{"compound": "TiSi2", "space_group": "C2/c", "system": "Be substituting for Si (12-fold site), 1 in 20", "method": "MACE-MPA-0 (machine-learned potential)", "energy of substitution [eV]": 0.25}
{"compound": "romarchite (SnO)", "system": "Mn-for-Sn substitution, 1/16 substitution", "method": "DFT-LDA", "remark": "doubtful: it includes the strain energy of another functional's geometry", "energy of substitution [eV]": 1.25}
{"compound": "trigonal Ti6N", "space_group": "P-31m", "system": "C-for-N substitution, 1/4 substitution", "method": "MACE-MPA-0 (machine-learned potential)", "energy of substitution [eV]": 2.26}
{"compound": "triclinic HfSn3Se8", "space_group": "P-1", "system": "S-for-Se substitution (site 1 of 4), 1/16 substitution", "method": "SevenNet-l3i5+D3(BJ) (machine-learned potential)", "energy of substitution [eV]": -0.39}
{"compound": "rhombohedral Y2PtAl6Ge4", "space_group": "R-3m", "system": "Zn-for-Ge substitution (7-fold site), 1/16 substitution", "method": "r2SCAN+rVV10", "remark": "doubtful: it includes the strain energy of another functional's geometry", "energy of substitution [eV]": 0.98}
{"compound": "tetragonal Rh4NiZnIn2", "space_group": "P4/mmm", "system": "Ag-for-Zn substitution, 1/4 substitution", "method": "BEEF-vdW", "remark": "doubtful: it includes the strain energy of another functional's geometry", "energy of substitution [eV]": 1.28}
{"compound": "monoclinic AsSBr", "space_group": "P21/m", "system": "Ge-for-As substitution, 1/8 substitution", "method": "r2SCAN+D3(BJ)-ATM", "remark": "doubtful: a missing or small moment may come from starting with too little spin, or none", "energy of substitution [eV]": 0.08}
{"compound": "monoclinic AgS2", "space_group": "Cc", "system": "Te-for-S substitution (site 4 of 4), 1/24 substitution", "method": "r2SCAN+rVV10+SOC", "remark": "doubtful: it includes the strain energy of another functional's geometry", "energy of substitution [eV]": 0.52}
{"compound": "monoclinic Ba2WO3F4", "space_group": "Cc", "system": "Cl-for-F substitution (site 3 of 4), 1/16 substitution", "method": "HSE06 hybrid DFT", "energy of substitution [eV]": 2.28}
{"compound": "cubic BeCd3Se4", "space_group": "P-43m", "system": "Ga-for-Cd substitution, 1/12 substitution", "method": "HSE06 hybrid DFT", "energy of substitution [eV]": 1.42}
{"compound": "hexagonal ZrP", "system": "Sb-for-P substitution (site 1 of 2), 1/16 substitution", "method": "DFT (PBEsol)", "energy of substitution [eV]": 2.69}
{"compound": "GeSi4C2", "space_group": "Cm", "system": "Sn substituting for Si (site 5 of 8), 1 in 24", "method": "DFT-LDA", "remark": "doubtful: it includes the strain energy of another functional's geometry", "energy of substitution [eV]": 1.64}